First-principles data

Q: What does r²SCAN+rVV10 give for one CO2 molecule in amorphous SiOC (9 at.% C, no H, modeled as Si42C10O64) (static geometry at the minimum-energy site of one simulation cell, centre 2.91 Å from the closest atom of the guest-free glass, closest contact C···O = 2.93 Å) (remark: the glass is a bond-switching model; for the intact gas, which may also react with the glass)?
A: The highest harmonic frequency of the guest (host atoms fixed) is 2410 cm^-1, the 2nd highest guest harmonic frequency in the frozen-host approximation is 1350 cm^-1, the guest harm. vib. freq. (3rd highest, glass fixed) is 640 cm^-1, the 4th highest harmonic frequency of the guest (host atoms fixed) is 640 cm^-1, the 5th highest harmonic frequency of the guest (host atoms fixed) is 120 cm^-1 and the 6th highest harmonic frequency of the guest (host atoms fixed) is 80 cm^-1.

Q: What does r²SCAN ΔSCF on r²SCAN+rVV10 geometries give for an N atom (bonded to 2 C and Hf, and to Ga of the surface) of intact adsorbed Hf(NMe2)4 on clean amorphous InGaZnO4 surface (θ = 0.86 nm⁻²) (remark: not checked against measurements; one small patch, and a learned potential made the glass; partly dissociated, with a bond stretched by over 18%)?
A: The N 1s core-electron binding energy shift (ΔCEBE) relative to N coordinated by 2 C and one Hf in the free TDMAH molecule is 1.11 eV, the initial-state component of the N 1s XPS chemical shift with respect to N bonded to 2 C and Hf in gaseous tetrakis(dimethylamido)hafnium is 2.20 eV and the screening contribution ΔE_scr to the N 1s XPS shift from N with 2 C and one Hf as nearest neighbours in Hf(NMe2)4 vapour is -1.09 eV.

Task: estimate the transition-state theory with Eckart tunneling on PBE0-D3(BJ)//ωB97X-D3(BJ) result for the gas-phase reaction WF6 + cyclo[OSiH2OSiH2] → W(OSiH2OSiH2F)F5 (second reactant: a molecular model of a siloxane ring of two Si; surface modeled: silica) (remark: not checked against measurements; overstated, as the saddle lies below the reactants).
Answer: log₁₀ of the rate coefficient in cm³ molecule⁻¹ s⁻¹ at 100 °C in the high-pressure limit -15.0, log₁₀ of the rate coefficient in cm³ molecule⁻¹ s⁻¹ at 200 °C in the high-pressure limit -14.8, log₁₀ of the rate coefficient in cm³ molecule⁻¹ s⁻¹ at 300 °C in the high-pressure limit -14.7 and log₁₀ of the rate coefficient in cm³ molecule⁻¹ s⁻¹ at 400 °C in the high-pressure limit -14.6

Task: estimate the PBEsol + transition-state theory with r²SCAN vibrations result for hexagonal palladium silicide [P-62m, #189] (Pd-rich by 0.2 at.%) (remark: the same calculation in r2SCAN missed its lab check on diffusion in compounds; a lower path may exist; may not be converged with the cell's size; the crystal distorts easily, so it may depend on the cell).
Answer: in-plane (basal) diffusion activation energy Q of Si at 300 °C (net atomic transport, not tracer) 2.42 eV

Task: estimate the r²SCAN+rVV10 result for the reaction 1/2 O2(g) → O(surface) on O-covered Ru(10-10) at a coverage of 8.7 O atoms/nm², starting from the clean surface (0.92 nm^2 surface supercell) (remark: this method missed its lab check; r2SCAN+rVV10's magnetism here may be an artefact).
Answer: avg. reaction energy, zero to current coverage -2.81 eV and average reaction energy from 6.5 per nm² to this coverage -2.66 eV

Task: estimate the r²SCAN+rVV10 result for wurtzite ZnO with Cd on 33.3% of the cation sites (stress-free, one quasi-random Zn32Cd16O48 cell, single domain) (remark: not checked against measurements).
Answer: elastic constant C11 178 GPa, elastic constant C12 122 GPa, elastic constant C13 111 GPa, elastic constant C33 174 GPa and elastic constant C44 28 GPa

Q: What does r²SCAN+rVV10 give for the reaction O-SiH(NMe2)2* + H → O-SiH(NMe2)* + HNMe2 (ligand's removal by a hydrogen atom; following O-H* + SiH(NMe2)3 → O-SiH(NMe2)2* + HNMe2; the grafted Si is bonded to one O of the surface) on hydroxylated (101) surface of α-cristobalite SiO2, 4.9 OH nm⁻², all single silanols (periodic surface cell, 1.63 nm²) (remark: the saddle covers only part of the step)?
A: The ΔZPE‡ (transition state minus adsorbed state) is 0.06 eV and the zero-point vibrational contribution to the energy of the activated complex, relative to the separated reactants is 0.12 eV.

Task: estimate the GGA-PBEsol result for rutile-structured TiO2 with 2 aluminum substituted for titanium and 1 missing oxygen atom per 16 formula units (lowest-energy configuration found, (101) film coherently strained to SnO2, space group P1) (remark: not checked against measurements; the rutile cell can't hold a distortion that may lower it; for one orientation of the dopants).
Answer: frequency of the lowest optical mode at Γ in the 47-atom cell without LO-TO splitting 70 cm^-1 and highest long-wavelength optical phonon frequency (47-atom cell, no longitudinal-transverse splitting) 855 cm^-1

Q: What does r²SCAN give for Si occupying Mo sites at the coincidence-lattice interface of tetragonal MoSi2(110) against N-terminated TaN(0001) (WC structure) (Γ = 1/0.71 nm⁻² (antisite atoms), 4:9 surface-cell registry, azimuthal rotation 0.1°, TaN strained 2.8% and 2.5%) (remark: not checked against measurements; an idealized interface, with no sites tried inside the TaN)?
A: The solute binding energy at the most stable site relative to a substitutional site in bulk MoSi2, negative if bound is -5.37 eV.

Task: estimate the HSE result for an interstitial arsenic atom (As_i) in silicon-I (spin magnetic moments of 0 and 1 μB in charge states +1 and 0, respectively) (remark: such values missed their lab check).
Answer: E(q = +1, Req of q = 0) − E(q = +1, Req of q = +1) 0.30 eV and E(q = 0, Req of q = +1) − E(q = 0, Req of q = 0) 0.31 eV

Q: What does GGA-PBEsol give for SrGa2 [P6/mmm] (r2SCAN structure)?
A: The ballistic-limit conductance per cross-sectional area, current crossing the (0001) plane is 0.236 ×10¹⁵ S/m², the ballistic-limit conductance per cross-sectional area, current crossing the (10-10) plane is 0.416 ×10¹⁵ S/m², the ballistic-limit conductance per cross-sectional area, current crossing the (11-20) plane is 0.413 ×10¹⁵ S/m² and the ballistic-limit conductance per cross-sectional area, current crossing the (10-11) plane is 0.365 ×10¹⁵ S/m².

Task: estimate the PBE0-D3(BJ)/SMD//B3LYP-D4 with no outer waters result for the reaction [As(OH)3] + C2H2O4 ⇌ [As(C2O4)(OH)] + 2 H2O in aqueous solution (ligand, in any protonation state: oxalate) (remark: not checked against measurements, and ωB97M-V/SMD's mean absolute error on binding constants is 8.1 log units).
Answer: log_10 K (25 °C) -0.1